First-principles data

| Formula | Symmetry | Method | Power reflection coefficient at 589 nm [%] | Index of refraction n for 193 nm light |
|---|---|---|---|---|
| W₈SiC₃ | R3̄m, no. 166 | r2SCAN | 53.47 | 1.893 |